Simulation summary

formula  space group  theory  result
Ca2InGaTe5  Cmc21  r2SCAN+rVV10  m*_DOS (electrons) 2.0 mₑ; Nc at 300 K 7.1e+19 cm⁻³; energy distance from the lowest conduction band to the next 0.14 eV; mh* 0.96 mₑ; density of states effective mass of holes 2.5 mₑ; effective valence band density of states (300 K) 9.8e+19 cm⁻³
LiMg2ReN4  #31  r2SCAN  m*_DOS (electrons) 4.6 mₑ; Nc at 300 K 2.5e+20 cm⁻³; energy distance from the lowest conduction band to the next 0.00 eV; mh* 3.0 mₑ; density of states effective mass of holes 6.6 mₑ; effective valence band density of states (300 K) 4.2e+20 cm⁻³
PSeCl  #12  r2SCAN+rVV10  m*_DOS (electrons) 0.83 mₑ; Nc at 300 K 1.9e+19 cm⁻³; energy distance from the lowest conduction band to the next 0.11 eV; mh* 2.2 mₑ; density of states effective mass of holes 5.3 mₑ; effective valence band density of states (300 K) 3.1e+20 cm⁻³
VSb2F8  #15  r2SCAN+U  m*_DOS (electrons) 0.88 mₑ; Nc at 300 K 2.1e+19 cm⁻³; ΔE to next CB (same spin) 0.22 eV; energy separation to the opposite-spin conduction band minimum 0.07 eV; density of states effective mass of holes 19 mₑ; effective valence band density of states (300 K) 2.1e+21 cm⁻³